Calculated properties

Compound  Space group  System  Functional  Remark  Result
BAs  No. 216  As-site N in the core of the 90° As-core Shockley partial, Burgers vector 1/6⟨112⟩, line along ⟨110⟩, glide plane (111), core structure: glide set, with the double-period reconstruction, one defect per 13.5 Å of line  HSE06 on r²SCAN geometries  not checked against measurements  stable q (core site, E_F 46% of the way from VBM to CBM) -2 e; ground-state charge of the defect in bulk material away from the dislocation, Fermi level 46% of the gap above the valence band edge 0.00 e
diamond (C)  -  Mg-vacancy complex, spin state with total moment 1 μB for defect charge +1 and 0 μB for defect charge 0  DD-r²SCAN  the spin is unsure; may be a broken-symmetry spin state; such values missed their lab check  vertical transition energy for radiative electron capture, initial charge state +1 5.00 eV; vertical photoionization energy for electron emission from charge state 0 5.26 eV; vertical PL energy, valence band hole captured by the defect at q = 0 0.32 eV; vertical valence-band-to-defect transition energy, initial charge +1 0.58 eV
gas-phase oxidative addition Rh(hfac)(CO)2 + NH3 → RhH(hfac)(NH2)(CO)2  -  hfac: hexafluoroacetylacetonate  ωB97M-V//ωB97X-D3(BJ)  this method missed its lab check on transition metals' reaction enthalpies  ΔH_r(T = 298 K) 113.6 kJ/mol; Gibbs free energy of the products relative to the reactants at 100 °C and 1 bar 167.7 kJ/mol; Gibbs free energy of the products relative to the reactants at 200 °C and 1 bar 182.3 kJ/mol; Gibbs free energy of the products relative to the reactants at 300 °C and 1 bar 196.6 kJ/mol; Gibbs free energy of the products relative to the reactants at 400 °C and 1 bar 210.8 kJ/mol
antipolar orthorhombic (Pbca) ZrO2 with Ba on 3.12% of the cation sites and Nb on 6.25% of the cation sites  -  stress-free, one quasi-random Zr29Nb2BaO64 cell  r²SCAN  not checked against measurements  E − E_Pca2_1 -10.8 meV per formula unit
transition state in the aqueous oxidation of the Ge-Ge bond of GeH2(GeH3)-GeH3 (a cluster model of germanium) by HO2⁻  -  4 further explicit waters, etchant at 1 mol/L, one-step oxidation; at this point: 2 Ge-O bonds form, Ge-Ge breaks, O-O breaks and H transfer  B3LYP-D4/C-PCM  -  Ge–Ge distance to the leaving group 2.580 Å; magnitude of the imaginary frequency ν‡ 499 cm-1; length of the forming Ge–O bond 2.229 Å; angle between the forming bond and the leaving-group bond 54 deg
a-In–Ga–Zn–O with cation ratio In:Ga:Zn = 5:1:6  -  9 O atoms (those within 4 Å of the defect) at an O vacancy (charge +2; the missing O was bonded to 3 In and 1 Ga; nearest metals In at 2.4 Å, In at 2.5 Å, Ga at 2.6 Å, In at 2.8 Å and Zn at 3.4 Å)  r²SCAN  not checked against measurements; a learned potential made the glass; without the cell's charged background, about 0.2 eV higher per unit of positive charge  average initial-state O 1s core-level binding energy shift relative to the same atoms in the defect-free structure 0.31 eV
amorphous indium-zinc oxide (2:1 In:Zn)  -  In atom (neighbours O at 2.12, 2.13, 2.13 and 2.16 Å; H at 1.78 Å; nearest metal Zn at 3.03 Å; 1.78 Å from the defect) at an O vacancy holding one H (charge -1; as H on metal; the missing O was bonded to 3 In; nearest metals In at 1.9 Å, In at 2.0 Å, In at 2.7 Å, Zn at 3.0 Å and Zn at 3.1 Å)  LAK on r²SCAN geometries  such values missed their lab check, which had only other elements; a learned potential made the glass; it may ionize in a larger cell; metals trap two of the electrons, and in HSE06 such forms are almost never as stable as charge +1  quadrupole coupling constant C_Q of ¹¹⁵In -154 MHz; electric field gradient asymmetry parameter 0.65
HfC  Fm-3m  Zn on C's site  r²SCAN  -  Zn Bader charge -0.79 e; atomic magnetic moment of zinc 0 μ_B; V_rel 11.1 Å^3; shortest Zn-Hf interatomic distance 2.52 Å; shortest Zn-C interatomic distance 3.28 Å
amine-functionalized monoclinic HfO2(001) bearing 3.8 bridging NH2 and 3.8 bridging OH groups per square nanometer  -  surface N atom (bonded to 2 H and Hf, and to F of the adsorbate; 1.1 Å above the adsorbate-free surface's top heavy atom) beside reacted F2 (split into F (on N) and F (on Hf)), surface coverage 0.95 nm⁻²  r²SCAN on r²SCAN+rVV10 geometries  the surface is metastable, as it has a lower form; other products may be lower  atoms-in-molecules (AIM) charge on N in the ground state -0.55 e
reaction Ru(Me-amd)2* → Ru(Me-amd)* + Me-amd* on Al/Ru-terminated RuAl(110)  -  Me-amd: N,N'-dimethylacetamidinate  optB88-vdW//rev-vdW-DF2  this method puts whole depositions too far uphill  energy change of the surface reaction, each species adsorbed on its own 0.47 eV
the aqueous cleavage of the Si-N bond of SiF3-NHSiH3 (a cluster model of silicon nitride) by HF  -  4 further explicit waters, etchant at 1 mol/L, associative path  ωB97M-V/C-PCM//B3LYP-D4  this method missed its lab check; the change with temperature is unreliable; ωB97M-V's Si-N barriers are far below those from measured etch rates  log10 of the Eyring rate constant per bond (s⁻¹) at 80 °C and 1 M etchant 5.2
bare Ir(111) surface  -  ordered monolayer of the alcohol C8H18O (R-OH → RO* + ½ H2, R = octyl), molecular coverage 5.24 nm⁻², 1 per periodic cell  BEEF-vdW on rev-vdW-DF2 geometries  not checked against measurements; a thicker slab probably binds a little more strongly  average reaction energy per adsorbate (uncoated surface and gas as reference, negative = favourable) -0.05 eV
vapor-phase conversion of Rh(CH2CHCH2)(CO)2 and In(CH3)3 into Rh(CH3)(CO)2 and In(CH2CHCH2)(CH3)2 by exchange of ligands  -  -  transition-state theory with Eckart tunneling on PW6B95-D3(BJ)//ωB97X-D3(BJ)  not checked against measurements; in ωB97M-V at 300 °C it's limited by the products' separation, so only an upper bound  common logarithm of the high-pressure limiting rate coefficient in cm³ molecule⁻¹ s⁻¹ at 100 °C -30.3; common logarithm of the high-pressure limiting rate coefficient in cm³ molecule⁻¹ s⁻¹ at 200 °C -25.6; common logarithm of the high-pressure limiting rate coefficient in cm³ molecule⁻¹ s⁻¹ at 300 °C -22.6; common logarithm of the high-pressure limiting rate coefficient in cm³ molecule⁻¹ s⁻¹ at 400 °C -20.6
amorphous In-Ga oxide (In:Ga = 1:5)  -  Ga atom (neighbours O at 1.90, 1.91, 1.92, 1.93 and 1.96 Å; nearest metal Ga at 2.89 Å), defect-free, quenched sample 8  r²SCAN  not checked against measurements; a learned potential made the glass  initial-state Ga 1s core-level shift (CLS) from the mean Ga binding energy in the defect-free film -0.24 eV
PtSSe over SnS2 (Se, Pt and S planes from the bottom up) at the AbC AcB/AbC BaC midpoint stacking  -  stacking sequence read from the bottom up, capital letters denote anions, lattice-matched by strain  optB86b-vdW  not checked against measurements  electrostatic potential offset between vacuum plateaus (top minus bottom) -730.6 mV
fluorinated anatase TiO2(101), with 10.3 F per nm²  -  reaction Ti* + 4 F* + 3 HI(g) → Ti vacancy + TiFI3(g) + 3 HF(g) at a top Ti atom (originally bonded to 4 O and 2 F), 1.16 nm² cell  RPBE//r²SCAN+rVV10  r2SCAN+rVV10 missed its lab check on which materials etch  overall reaction energy per removed atom 2.17 eV
V_As near the Al2O3/In0.5Ga0.5As(110) interface  -  0.6 Å into the In0.5Ga0.5As from interface 1, the upper (110) face of In0.5Ga0.5As against Al2O3, at a site bonded to 1 Al + 2 Ga + 1 In  HSE  one site in one model; this method missed its lab check  Hubbard U of the defect level, U_eff, with q = +2 as the middle charge state -0.38 eV; Hubbard U of the defect level, U_eff, with q = +1 as the middle charge state 0.98 eV
beta-Si3N4  No. 176  complex of a Hf atom occupying a Si lattice site and a C atom occupying a Si lattice site, charge -1, spin 1/2, about Cs symmetry, nucleus: Si with 4 N at 1.69 to 1.73 Å, 2.68 Å from the atom with the most spin  PBEsol on HSE06 geometries  -  net spin within the atom's Voronoi cell 0.027 electrons
4H-SiC  -  complex of a vanadium atom occupying a Si lattice site and an Al atom occupying a Si lattice site, 4H polytype, charge 0, on the Si site with 4 C at 1.89 to 1.90 Å and the Si site with 4 C at 1.88 to 1.89 Å, atom: V with 4 C at 1.88 to 1.94 Å, part of the defect  HSE06 ΔSCF on r²SCAN geometries  such values missed their lab check, which had only other elements  2p binding-energy shift of V with respect to vanadium (V) on a Si site, q = +1 -0.46 eV
a-In–Ga–Zn–O with cation ratio In:Ga:Zn = 4:1:1  -  O atom (bonded to 3 In; 3.16 Å from the defect) at an O vacancy holding one H (charge +1; as H on metal; the missing O was bonded to 4 In; nearest metals In at 2.1 Å, In at 2.2 Å, In at 2.3 Å, In at 2.8 Å and In at 3.8 Å)  HSE06 on r²SCAN geometries  such values missed their lab check; a learned potential made the glass  ¹⁷O quadrupolar coupling constant C_Q 5.56 MHz
2H-MoSe2  No. 194  Au atom occupying a Mo lattice site  HSE  spin-orbit coupling matters here, and is left out; less sure for a partly filled d or f shell  charge-state transition level (+1/0) referenced to the VBM 0.24 eV; charge-state transition level (+1/0) under the CBM 1.18 eV; charge-state transition level (0/-1) referenced to the VBM 0.63 eV; charge-state transition level (0/-1) under the CBM 0.78 eV
initially bare ZrN(100), after adsorbing 14.3 Cl per nm²  -  0.84 nm² cell  r²SCAN+rVV10  a rebuilt layer, which a real surface needn't reach; its electronic state is in doubt; the slab may be too thin; this coverage is unstable against its neighbours, or a lower structure was missed  Q_Bader (mean) of added Cl bound to 1 Zr -0.54 e; average Cl–Zr bond length of added Cl bonded to 1 Zr 2.316 Å
TiN(100) after 2.8 per nm² N-to-3 Cl replacements on the bare surface  -  recoil ejection of Ti from the surface, Ti launched straight out along the surface normal, 1×Ti-N + 4×Ti-Cl bonds, 0.48 Å under the highest atom, A = 0.71 nm², T = 0 K  RPBE on r²SCAN geometries  not checked against measurements; the free atom's calculated spin isn't the real one's  unrelaxed removal energy of neutral Ti (all atoms fixed) 9.35 eV
orthorhombic Hf0.5Zr0.5O2(100) on amorphous Al2O3  -  interstitial O (charge 0; 4.1 Å into the amorphous Al2O3 from the interface; nearest its centre are O at 0.0 Å, O at 1.4 Å and Al at 1.8 Å) in a stack  PBEsol on HSE06 geometries  atoms' shifts narrowly missed their lab check; one small model of the interface; the alloy is an ordered stand-in; a lower structure may be missing  defect-induced initial-state O 1s core-level shift for one atom 1.4 Å from the defect center 2.38 eV; defect-induced initial-state Al 2p core-level shift for one atom 1.8 Å from the defect center 0.28 eV; defect-induced initial-state O 1s core-level shift for one atom 2.5 Å from the defect center -0.16 eV; defect-induced initial-state Al 2p core-level shift for one atom 2.5 Å from the defect center 0.13 eV; defect-induced initial-state Al 2p core-level shift for one atom 2.6 Å from the defect center -0.03 eV; defect-induced initial-state O 1s core-level shift for one atom 2.6 Å from the defect center -0.11 eV
reaction Ti(CH3)2Cp2* → Ti(cyclo[CCHCHCHCH])(CH3)2(Cp)* + H* on Si-terminated C54-TiSi2(111) precovered with 8.8 Cl per nm²  -  periodic surface cell of 1.82 square nanometres  harmonic transition-state theory on RPBE//rev-vdW-DF2  the surface itself rearranges; the layer rearranges into a lower form than its reference; the barrier may be far too high, as the path may not begin at the reactant's lowest pose; counts from the reactant's rearranged layer; the top may be too high, as its layer is in a higher form than the reactant's; may include a further rebuilding of the surface; may be too fast, as any rise to the separated fragments isn't counted; the reactant is unbound in this method, so this means little  log10 k_f(200 °C) in s⁻¹ -19.5; log10 k_f(300 °C) in s⁻¹ -13.7; log10 k_f(400 °C) in s⁻¹ -9.7
gas-phase oxidative addition Pt(CH3)2(cod) + CH3CH2I → Pt(C2H5)(CH3)2(cod)I  -  cod: 1,5-cyclooctadiene  PBE0-D3(BJ)//ωB97X-D3(BJ)  the same calculation in ωB97M-V missed its lab check on transition metals' reaction enthalpies  ΔH_r(T = 298 K) -6.1 kJ/mol
reaction Ta((CH3)3CN)(N(CH3)2)2(NH2)* → Ta((CH3)3CN)(N(CH3)2)(NH2)* + N(CH3)2* on N-terminated ε-TaN(10-11)  -  -  harmonic transition-state theory on optB88-vdW//rev-vdW-DF2  the same calculation in rev-vdW-DF2 missed its lab check on barriers  log10 k_f(200 °C) in s⁻¹ 10.0; log10 k_f(300 °C) in s⁻¹ 10.7; log10 k_f(400 °C) in s⁻¹ 11.2; log10 of the reverse rate constant in s⁻¹ at 300 °C, per site at unit coverages 0.3
gaseous TaF4(NiPr2)⁺  -  doublet, cation of: (diisopropylamido)tetrafluorotantalum  ωB97X-D3(BJ)  the ion is at best metastable  Hirshfeld charge on Ta 1.01 e; lowest F Hirshfeld atomic charge -0.19 e; Hirshfeld charge of the most positive fluorine atom -0.14 e; q_Hirsh(NiPr₂) 0.64 e; net Hirshfeld spin population at the Ta site 0.01; lowest integrated spin density on a single F atom (Hirshfeld partitioning) 0.00
intermetallic RhAl  No. 221  Sc diffusion via vacancies, Al-site substitutional–vacancy pair, vacancy also on the Al site  RPBE on r²SCAN geometries  not checked against measurements; activation energies built on it missed their lab check  E_m (3D) 2.04 eV; peak energy of the highest impurity–vacancy exchange step, measured from the most strongly bound impurity–vacancy pair 2.04 eV
a-In–Ga–Zn–O with cation ratio In:Ga:Zn = 2:1:3  -  O atom (bonded to 1 Ga and 2 Zn at 1.78 to 1.97 Å), melt-quench model no. 7, without defects  HSE06 on r²SCAN geometries  such values missed their lab check; a learned potential made the glass  ¹⁷O quadrupolar coupling constant C_Q 5.33 MHz
OH-terminated amorphous SiO2 (restructured, HCl uptake of 5.5 molecules nm⁻²)  -  removal of one surface atom as SiCl4(g), in-plane supercell area: 1.45 nm2  r²SCAN+rVV10  not checked against measurements; a rebuilt layer, which a real surface needn't reach; an upper bound; one patch of a glass that a learned potential made  energy cost of removal at the easiest site found, with any ligands abstracted from the surface 1.85 eV
a shorted capacitor of tetragonal (P4mm) PbTiO3 (001) between VN(001) electrodes  -  16 cation planes thick, ending in TiO2 below and PbO above, rock-salt VN strained to fit the film, abrupt single-domain model, polarized toward the top interface  PBEsol on r²SCAN+rVV10 geometries  not checked against measurements; the electrode is strained by up to 5.3%; sensitive to spin; carriers spilled into the film in r2SCAN+rVV10, so barriers and fields reflect a pinned band edge, not the interface  out-of-plane E-field in the film (negative if depolarizing) -0.5 MV/cm